the La-Pt-Au-Sn compound La2Pt3AuSn4 (space group P-4m2, tetragonal) was studied in r²SCAN, where its mean Bader basin volume (La) equals 23.2 Å³, its mean Bader basin volume (Pt) equals 26.2 Å³, its mean Bader basin volume (Au) equals 24.2 Å³ and its mean Bader basin volume (Sn) equals 20.3 Å³.